Computed values

We ran LDA on the (110) facet of Rh<sub>2</sub>PdZn<sub>3</sub> [P4/mmm] (d<sub>slab</sub> = 8.4 Å) (remark: doubtful: it includes the strain energy of another functional's geometry) and found that its γ<sub>surf</sub> is 2.29 J m⁻².
When the (010) facet of ordered Mg<sub>0.25</sub>Cd<sub>0.75</sub>S<sub>0.5</sub>Te<sub>0.5</sub> [Cm] (d<sub>slab</sub> = 10.9 Å) is calculated with PET-MAD-S 1.6+D3(BJ) (machine-learned potential), the γ<sub>surf</sub> is 0.48 J m⁻².